DFT results

When gaseous Fe(PF3)2⁻ (quartet, anion of: bis(trifluorophosphine)iron) is calculated with ωB97X-D3(BJ), the r(Fe-P) (center to ligand) is 2.080 Å and the θ_P-Fe-P is 91 deg.